a-Hf22.6Ta9.2O68.2 by r2SCAN+rVV10 (remark: a learned potential made the glass) -> clamped-ion relative permittivity 4.44, ε(0) 20.3
amorphous Zn51In33Mg16 oxide by r2SCAN+rVV10 (remark: a learned potential made the glass) -> clamped-ion relative permittivity 4.17, ε(0) 13.3
amorphous Si$_{0.89}$B$_{0.11}$O$_{0.564}$N$_{0.921}$ by r2SCAN+rVV10 (remark: a learned potential made the glass) -> clamped-ion relative permittivity 3.35, ε(0) 6.59
a-B25.1Si12.4O62.5 by r2SCAN+rVV10 (remark: a learned potential made the glass) -> clamped-ion relative permittivity 2.07, ε(0) 3.36
a-Ti18.5Hf8.4Ta5.5O67.6 by r2SCAN+rVV10 (remark: a learned potential made the glass) -> clamped-ion relative permittivity 5.09, ε(0) 26.5
a-Si38.6Mg3.8O10.4N47.2 by r2SCAN+rVV10 (remark: a learned potential made the glass) -> clamped-ion relative permittivity 3.85, ε(0) 8.45
a-Sn26Ge7.3O66.7 by r2SCAN+rVV10 (remark: a learned potential made the glass) -> clamped-ion relative permittivity 4.15, ε(0) 15.4
a-GeAsTe (atomic ratio Ge:As:Te = 33:17:50) by r2SCAN+rVV10 (remark: a learned potential made the glass) -> clamped-ion relative permittivity 15.9, ε(0) 31.8
a-Ta13.5Hf12.5Al6.1O67.9 by r2SCAN+rVV10 (remark: a learned potential made the glass) -> clamped-ion relative permittivity 4.09, ε(0) 16.8
a-GeSeS (atomic ratio Ge:Se:S = 15:35:50) by r2SCAN+rVV10 (remark: a learned potential made the glass) -> clamped-ion relative permittivity 5.19, ε(0) 6.30
a-La18.2Al9.3Hf7.6Zr7.2O31.1N26.5 by r2SCAN+rVV10 (remark: a learned potential made the glass) -> clamped-ion relative permittivity 5.22, ε(0) 22.5
a-GeSbSeS (atomic ratio Ge:Sb:Se:S = 10:28:42:20) by r2SCAN+rVV10 (remark: a learned potential made the glass) -> clamped-ion relative permittivity 7.86, ε(0) 19.7
a-Si23.2Mg18.2O46.2N12.3 by r2SCAN+rVV10 (remark: a learned potential made the glass) -> clamped-ion relative permittivity 2.83, ε(0) 8.03
a-Al26.9Li15.5Si3.2O54.4 by r2SCAN+rVV10 (remark: a learned potential made the glass) -> clamped-ion relative permittivity 2.59, ε(0) 7.80
a-Al25.9Si6.6La6.2O61.3 by r2SCAN+rVV10 (remark: a learned potential made the glass) -> clamped-ion relative permittivity 2.95, ε(0) 10.1
amorphous Al81Ta7Hf6La6 oxide by r2SCAN+rVV10 (remark: a learned potential made the glass) -> clamped-ion relative permittivity 3.17, ε(0) 12.1
a-Si24.2Al16.8O30.1N28.9 by r2SCAN+rVV10 (remark: a learned potential made the glass) -> clamped-ion relative permittivity 3.29, ε(0) 7.52
melt-quenched amorphous 96.4SiO$_2$-3.6La$_2$O$_3$ (mol%) by r2SCAN+rVV10 (remark: a learned potential made the glass; the cells have voids) -> clamped-ion relative permittivity 2.22, ε(0) 4.72
a-Al29.7Y4.7Zr4.7O60.9 by r2SCAN+rVV10 (remark: a learned potential made the glass) -> clamped-ion relative permittivity 3.17, ε(0) 11.2
a-SiS (atomic ratio Si:S = 29:71) by r2SCAN+rVV10 (remark: a learned potential made the glass) -> clamped-ion relative permittivity 3.49, ε(0) 4.41
a-Si24.8Ba11.8B7O25.4N31 by r2SCAN+rVV10 (remark: a learned potential made the glass) -> clamped-ion relative permittivity 3.22, ε(0) 9.58
a-In31.3Si3.8W2.6O62.3 by r2SCAN+rVV10 (remark: a learned potential made the glass) -> clamped-ion relative permittivity 4.17, ε(0) 17.5
a-Si21.6Al7B4.2P2.1O65.2 by r2SCAN+rVV10 (remark: a learned potential made the glass) -> clamped-ion relative permittivity 2.21, ε(0) 4.22
amorphous Sb50As19S31 by r2SCAN+rVV10 (remark: a learned potential made the glass) -> clamped-ion relative permittivity 17.5, ε(0) 32.5
a-Si12Sr11.1Al9.9Zr9.9O32N25.1 by r2SCAN+rVV10 (remark: a learned potential made the glass) -> clamped-ion relative permittivity 3.92, ε(0) 12.7
melt-quenched amorphous 60.2SnO$_2$-32.3SiO$_2$-7.5In$_2$O$_3$ (mol%) by r2SCAN+rVV10 (remark: a learned potential made the glass) -> clamped-ion relative permittivity 3.58, ε(0) 11.6
a-Pb24.4Ba19.5Bi4.9O51.2 by r2SCAN+rVV10 (remark: a learned potential made the glass) -> clamped-ion relative permittivity 4.54, ε(0) 16.2
a-Ta16.6Hf8.1Zr3Nb2.4O69.8 by r2SCAN+rVV10 (remark: a learned potential made the glass) -> clamped-ion relative permittivity 4.31, ε(0) 18.6
a-Si:H (57 at.% Si and 43 at.% H, 1.706 g/cm3) by r2SCAN+rVV10 (remark: a learned potential made the glass) -> clamped-ion relative permittivity 7.89, ε(0) 9.20
a-Si:H (62 at.% Si and 38 at.% H, 1.868 g/cm3) by r2SCAN+rVV10 (remark: a learned potential made the glass) -> clamped-ion relative permittivity 8.78, ε(0) 10.1
a-La25.3Sr18.3O56.3 by r2SCAN+rVV10 (remark: a learned potential made the glass) -> clamped-ion relative permittivity 3.88, ε(0) 22.6
a-Si24P8O68 by r2SCAN+rVV10 (remark: a learned potential made the glass) -> clamped-ion relative permittivity 2.14, ε(0) 4.01